Calculated properties

LAK on r2SCAN geometries gives a Zn atom (bonded to 4 O; 3.84 Å from the defect) at interstitial H (charge -1; as a hydroxyl; nearest metals Zn at 2.4 Å, Zn at 2.6 Å, Zn at 2.7 Å, Zn at 2.9 Å and Zn at 3.0 Å) in amorphous InZnO_x (In/Zn = 1/5) (remark: such values missed their lab check; a learned potential made the glass; it may ionize in a larger cell; metals trap two of the electrons, and in HSE06 such forms are almost never as stable as charge +1) a C_Q(⁶⁷Zn) of -21.4 MHz.

r²SCAN predicts that a Zn atom (bonded to 4 O; 3.22 Å from the defect) (the lower in coupling of 2 such) at an O vacancy (charge 0; the missing O was bonded to 2 In and 2 Zn; nearest metals In at 1.7 Å, Zn at 2.1 Å, Zn at 2.4 Å, In at 2.6 Å and Zn at 3.2 Å) in amorphous InZnO_x (In/Zn = 1/2) (remark: such values missed their lab check; a learned potential made the glass; it may ionize in a larger cell; the sign means little, as η is near 1) has a C_Q(⁶⁷Zn) of -18.7 MHz and an electric-field-gradient (EFG) asymmetry η of 0.90.